Computed values

Ir<sub>2</sub>Ni, (001)-oriented slab, about 12 Å thick ({110} on the underlying cubic axes), with Rh for the outermost Ir
functional: rev-vdW-DF2
WF: 4.53 eV